Computed values

- V_O in a-InGaZnO4 (cooling rate 3 K/ps), N = 168 atoms, sample 8: r²SCAN + transition-state theory (remark: a learned potential made the glass; not checked against measurements; corrected for the glass's own relaxation) activation energy of diffusion for the defect in the +2 charge state, 100–400 °C 1.60 eV, log10 of the pre-exponential factor of the diffusion coefficient in cm²/s, q = +2, from 100 to 400 °C -1.8